{"formula": "FeSi-type RuSi", "sg": "P213", "case": "(100) surface, ending in Ru over Si, from the bulk band edges", "xc": "HSE06 hybrid DFT", "electron affinity (EA) [eV]": 3.95}
{"formula": "(110)-oriented half-Heusler yttrium palladium bismuthide surface", "sg": "F-43m", "case": "outermost layer YPdBi, subsurface YPdBi, from the bulk band edges", "xc": "HSE06 hybrid DFT", "electron affinity (EA) [eV]": 3.25}
{"formula": "(101)-oriented CuMg2GaS4 surface", "sg": "I-42m", "case": "outermost layer a half-occupied layer of Cu, subsurface S, from the bulk band edges", "xc": "r2SCAN meta-GGA", "electron affinity (EA) [eV]": 3.40}
{"formula": "NbN (niobium mononitride)", "sg": "I41md", "case": "(001) surface plane, outermost layer Nb, subsurface N, from the bulk band edges", "xc": "r2SCAN meta-GGA", "electron affinity (EA) [eV]": 4.66}
{"formula": "(100)-oriented K2CaZr(C2O4)4·8H2O surface", "sg": "I-4", "case": "outermost layer O, subsurface O (out of 3 O), C, a half-occupied layer of H, C, 2 O (out of 3 O), O, 2 H, 2 O and O, from the bulk band edges", "xc": "r²SCAN+rVV10", "electron affinity (EA) [eV]": 3.82}
{"formula": "(001)-oriented SnP4O12 surface", "sg": "Pbcn", "case": "outermost layer O (out of 3 O), subsurface O, O, a half-occupied layer of P, P, O, 2 O (out of 3 O) and Sn, from the bulk band edges", "xc": "r2SCAN meta-GGA", "electron affinity (EA) [eV]": 6.92}
{"formula": "(001)-oriented alpha-cristobalite gallium orthophosphate surface", "case": "outermost layer a half-occupied layer of Ga, subsurface O, from the bulk band edges", "xc": "r2SCAN meta-GGA", "electron affinity (EA) [eV]": 3.45}
{"formula": "(001)-oriented MnTi2O4 surface", "sg": "I41/a", "case": "outermost layer a half-occupied layer of Mn, subsurface 2 O, from the bulk band edges", "xc": "r²SCAN+U", "electron affinity (EA) [eV]": 3.36}
{"formula": "(101)-oriented Ti(AsO4)F surface", "sg": "C2/c", "case": "outermost layer 0.5 F (out of TiAsF), subsurface O, O, TiAsF0.5 (out of TiAsF) and O, from the bulk band edges", "xc": "HSE06 hybrid DFT", "electron affinity (EA) [eV]": 6.03}
{"formula": "YTaO4 (yttrium tantalate)", "sg": "P21/c", "case": "(010) surface plane, outermost layer O, subsurface O and YTa, from the bulk band edges", "xc": "HSE06 hybrid DFT", "electron affinity (EA) [eV]": 4.03}
{"formula": "Cu2CdSnSeS3", "sg": "Cm", "case": "(20-1) surface, ending in Cu2SeS over CdSnS2, from the bulk band edges", "xc": "r2SCAN meta-GGA", "electron affinity (EA) [eV]": 5.43}
{"formula": "(010)-oriented calcium metagermanate perovskite surface", "sg": "Pnma", "case": "outermost layer O, subsurface Ge, from the bulk band edges", "xc": "r2SCAN meta-GGA", "electron affinity (EA) [eV]": 4.57}
{"formula": "(10-10)-oriented SrAs2O6 surface", "sg": "P-31m", "case": "outermost layer a half-occupied layer of SrO2, subsurface As, from the bulk band edges", "xc": "r2SCAN meta-GGA", "electron affinity (EA) [eV]": 2.62}
{"formula": "(110)-oriented Cd2GeSiAs4 surface", "sg": "I-4", "case": "outermost layer As, subsurface CdSi, from the bulk band edges", "xc": "HSE06 hybrid DFT", "electron affinity (EA) [eV]": 4.24}
{"formula": "(101)-oriented Y2Bi2O7 surface", "sg": "P21", "case": "outermost layer 3 O, subsurface Bi, BiO2, BiO, YO2, BiO, Y, YO2 and YO3, from the bulk band edges", "xc": "r2SCAN meta-GGA", "electron affinity (EA) [eV]": 4.24}
{"formula": "(100)-oriented orthorhombic barium germanate surface", "case": "outermost layer Ge, subsurface Ba2O6, from the bulk band edges", "xc": "HSE06 hybrid DFT", "electron affinity (EA) [eV]": 1.47}
{"formula": "lenaite (silver iron sulfide)", "case": "(101) surface plane, outermost layer a half-occupied layer of S, subsurface Fe, from the bulk band edges", "xc": "HSE06 hybrid DFT", "electron affinity (EA) [eV]": 4.94}
{"formula": "(210)-oriented Sr3NF3 surface", "sg": "Pm-3m", "case": "outermost layer SrF2, subsurface Sr2NF, from the bulk band edges", "xc": "r2SCAN meta-GGA", "electron affinity (EA) [eV]": 0.88}
{"formula": "(100)-oriented Cu2CdGeTe2Se2 surface", "sg": "C2", "case": "outermost layer a half-occupied layer of Cu, subsurface TeSe, from the bulk band edges", "xc": "r²SCAN+rVV10", "electron affinity (EA) [eV]": 4.49}
{"formula": "(100)-oriented C9H10CeNO12 surface", "sg": "P-1", "case": "outermost layer H, subsurface O (out of HO), H (out of HO) and 2 O, from the bulk band edges", "xc": "r²SCAN+rVV10", "electron affinity (EA) [eV]": 3.70}
{"formula": "K6MgO4", "sg": "P63mc", "case": "(21-30) surface, ending in K over K (out of KMgO), K, half a plane of O, half a plane of O, 2 K, half a plane of O, MgO (out of KMgO) and K, from the bulk band edges", "xc": "HSE06 hybrid DFT", "remark": "The ionisation energy lies outside the usual range, so it may be wrong", "electron affinity (EA) [eV]": -0.92}
{"formula": "(001)-oriented Zn3P2S8 surface", "sg": "P-4n2", "case": "outermost layer a half-occupied layer of Zn, subsurface Zn and 2 S, from the bulk band edges", "xc": "r2SCAN meta-GGA", "electron affinity (EA) [eV]": 4.16}
{"formula": "(110)-oriented Ba2Cu3VS6 surface", "sg": "C2/c", "case": "outermost layer S, subsurface S and Ba, from the bulk band edges", "xc": "HSE06 hybrid DFT", "electron affinity (EA) [eV]": 3.87}
{"formula": "(100)-oriented CuGa2AsSe2 surface", "sg": "I-4m2", "case": "outermost layer CuGa2AsSe2, subsurface CuGa2AsSe2, from the bulk band edges", "xc": "r2SCAN meta-GGA", "electron affinity (EA) [eV]": 4.57}